r2SCAN molecular dynamics predicts that one impact of a neutral 6.8 eV Xe atom on bare Pt(111) (incident at 45° from the normal, on a line that passes 0.97 Å from Pt at the top and 1.34 Å from Pt at the top, slab at 0 K) (remark: one trajectory, not a mean) has a largest depth attained by Xe along the inward normal from the uppermost host atom (negative above it) of -1.80 angstrom, a closest approach d$_{min}$ of the incident particle to any Pt atom of 2.22 angstrom and a maximum Pt recoil energy in the slab of 1.23 eV.